Calculated properties

Crystal  Space group  Functional  Remark  Hole conductivity effective mass (directional harmonic mean) [mₑ]
orthorhombic Zr₃Ge₃N₈  Imm2, No. 44  PBE  doubtful  2.640